Computed values

We ran B2GP-PLYP-D3(BJ)//ωB97X-D3(BJ) on the gas-phase dissociative electron attachment e⁻ + AsH(tBu) → AsH + tBu⁻ (remark: not checked against measurements) and found that its thermodynamic energy threshold E_thr at 0 K is 2.35 eV.
When the dissociative attachment process e + RuI(CO) → I + Ru(CO)⁻ in the gas phase is calculated with ωB97M-V//ωB97X-D3(BJ) (remark: not checked against measurements; includes a large, rough spin-orbit shift; a ground state's spin is unsure), the thermodynamic energy threshold E_thr at 0 K is 1.47 eV.
When the gas-phase DEA pathway of V(NH₂)₃ with V(NH₂)₂⁻ as the ionic fragment and NH₂ as the neutral fragment is calculated with PBE0-D3(BJ)//ωB97X-D3(BJ) (remark: not checked against measurements; a ground state's spin is unsure), the thermodynamic energy threshold E_thr at 0 K is 3.01 eV.
When the gas-phase ion-pair formation e⁻ + Te(CF3) → Te⁻ + CF3⁺ + e⁻ is calculated with r²SCAN-D4//ωB97X-D3(BJ) (remark: not checked against measurements), the thermodynamic energy threshold E_thr at 0 K is 9.25 eV.
When the gas-phase DEA pathway of Nb(SH)₃ with Nb(SH)₂⁻ as the ionic fragment and SH as the neutral fragment is calculated with ωB97M-V//ωB97X-D3(BJ) (remark: not checked against measurements; a ground state's spin is unsure; the neutral has a lower form), the thermodynamic energy threshold E_thr at 0 K is 2.07 eV.
When the gas-phase dissociative ionization e⁻ + CF3CH2CF3 → CF3CHCF3 + H⁺ + 2 e⁻ (parent molecule: 1,1,1,3,3,3-hexafluoropropane) is calculated with ωB97M-V//ωB97X-D3(BJ), the thermodynamic energy threshold E_thr at 0 K is 17.93 eV.
When the gas-phase electron-impact dissociative ionization e + SiHF₂ → SiF₂⁺ + H + 2e is calculated with r²SCAN-D4//ωB97X-D3(BJ) (remark: not checked against measurements), the thermodynamic energy threshold E_thr at 0 K is 12.44 eV.
When the loss of F⁻ from SnF₄(NH₃) on gas-phase electron attachment to leave neutral SnF₃(NH₃) is calculated with r²SCAN-D4//ωB97X-D3(BJ) (remark: not checked against measurements), the thermodynamic energy threshold E_thr at 0 K is 1.45 eV.
We ran PBE0-D3(BJ)//ωB97X-D3(BJ) on the gas-phase dissociative ionization e⁻ + BCl2(NHMe) → BCl2 + NHMe⁺ (rearranged) + 2 e⁻ (remark: not checked against measurements) and found that its thermodynamic energy threshold E_thr at 0 K is 11.54 eV.
We ran r²SCAN-D4//ωB97X-D3(BJ) on the gas-phase dissociative ionization e⁻ + styrene → Ph + C2H3⁺ + 2 e⁻ and found that its thermodynamic energy threshold E_thr at 0 K is 13.35 eV.
We ran r²SCAN-D4//ωB97X-D3(BJ) on the gas-phase dissociative ionization e⁻ + C6H5Br → Ph + Br⁺ + 2 e⁻ (parent molecule: bromobenzene) and found that its thermodynamic energy threshold E_thr at 0 K is 15.19 eV.
When the gas-phase ion-pair formation e⁻ + GeMe3F → GeMe3⁺ + F⁻ + e⁻ is calculated with PBE0-D3(BJ)//ωB97X-D3(BJ) (remark: not checked against measurements), the thermodynamic energy threshold E_thr at 0 K is 8.65 eV.